Computed values

Task: estimate the r2SCAN+rVV10 result for the band of the O-H stretch of hydrogen-bonded OH bonded to Si (one mode per cell) at the reacting site after the step O-Mo(NMe2)3* → O-MoH(NMe2)2* + MeN=CH2 (earlier: Mo(NMe2)4 binds at O-H and loses NMe2 as HNMe2) on α-cristobalite SiO2(101) with 4.9 single silanols per nm² (1.6 nm² cell) (remark: such values missed their lab check in r2SCAN+rVV10; the product may have lower forms).
Answer: harmonic frequency ω 3447 cm⁻¹ and ν̃_harm with H replaced by ²H 2513 cm⁻¹